Simulation summary

| Compound | Case | Theory | Remark | Decadic logarithm of the reactive sticking coefficient at 300 °C in the absence of blocking by the layer |
|---|---|---|---|---|
| elementary step MoOCl₄* → MoOCl₃* + Cl* on Cl-covered Mo(110) with 8.0 preadsorbed Cl atoms per nm² | supercell area of 1.12 nm² | harmonic transition-state theory on r2SCAN+rVV10//rev-vdW-DF2 | the same calculation in rev-vdW-DF2 missed its lab check on clean surfaces' barriers; the layer rearranges into a higher form than its reference, and a lower one may exist; any barrier to entering the layer is left out; only an estimate, as no saddle converged; may be too fast, as any rise to the separated fragments isn't counted | 0.0 |